Calculated properties

[PBEsol] AgCu2Y3 (space group P4/mmm): electron-phonon resistivity at 300 K = 21.6 micro-ohm cm
[PET-OMat-S (machine-learned potential)] ordered CdTe0.5Se0.5 (space group P-4m2): average volume per atom = 33.1 A^3/atom